First-principles data

Formula	Space group	Case	Method	Result
Co<sub>4</sub>N (tetracobalt nitride)	Pm-3m	Fe-for-Co substitution (Fe<sub>Co</sub>) (12-fold site), 1 in 32	r2SCAN	lattice constant a 3.706 Å; mean distance from the doped site to its 12 nearest neighbours 2.598 Å; change in volume per atom 0.170 %
BaCs<sub>2</sub>Hg<sub>2</sub>S<sub>4</sub>	C2/m	-	PBEsol	bulk modulus 22 GPa
CaLaPTe	R3m	neutral La-on-Ca antisite defect (La<sub>Ca</sub>), 28-atom cell	PBEsol+SOC	calculated widest gap near the Fermi level 0.463 eV; calculated gap between filled and empty levels 0.000 eV
Al<sub>4</sub>CoNi<sub>2</sub> (0001) surface	R-3m	12.9 Å film	r2SCAN+rVV10	calculated band gap 0.00 eV
Al<sub>2</sub>Cu<sub>4</sub>ScTi	P4/mmm	neutral Sc-site vacancy (V<sub>Sc</sub>), 32-atom cell	PBEsol	density of states within about 0.4 eV of the Fermi level 0.425 states/eV per atom
Mo<sub>5</sub>NbW<sub>4</sub> (110) surface	P4/mmm	8.9 Å film	HSEsol	calculated band gap 0.00 eV
Cd<sub>2</sub>HgTe<sub>4</sub>Zn	Pmm2	Se-for-Te substitution (Se<sub>Te</sub>) (next to 2 Cd, 1 Hg and 1 Zn), 1 in 16	r2SCAN	lattice constant a 4.532 Å; lattice constant b 9.070 Å; lattice constant c 6.440 Å; mean distance from the doped site to its 4 nearest neighbours 2.649 Å; change in volume per atom -1.217 %
Ca<sub>2</sub>CuSi<sub>3</sub>Zn<sub>4</sub>	C222	Sn-for-Si substitution (Sn<sub>Si</sub>) (4-fold site), 1 in 9	BEEF-vdW	substitution energy -0.15 eV
S<sub>2</sub>Sc<sub>3</sub>Se (100) surface	Immm	3.7 Å film	LDA	work function 3.23 eV
Nb<sub>2</sub>O<sub>8</sub>TaV	P2/m	Sc-for-Nb substitution (Sc<sub>Nb</sub>), 1 in 4	HSE06	substitution energy -3.82 eV
FeNi<sub>2</sub>Pt	Pm	-	PBEsol	volume 11.9 Å³ per atom
CsNa5Bi2	P3m1	-	r2SCAN	energy of formation -0.48 eV per atom
HgSe<sub>2</sub>Tl<sub>2</sub> (010) surface	Pbam	5.7 Å film	rev-vdW-DF2	electron affinity 3.73 eV
Al<sub>5</sub>As<sub>6</sub>Ga<sub>3</sub>In<sub>4</sub>P<sub>6</sub>	P1	-	r2SCAN	energy of formation -0.49 eV per atom
NbRu4CuAl4	Amm2	-	PBEsol	energy of formation -0.57 eV per atom
Cr<sub>8</sub>GaTa<sub>3</sub>	P3m1	Fe-for-Cr substitution (Fe<sub>Cr</sub>) (site 2 of 4), 1 in 24	r2SCAN	lattice constant a 4.818 Å; lattice constant c 7.948 Å; mean distance from the doped site to its 6 nearest neighbours 2.423 Å; change in volume per atom -0.413 %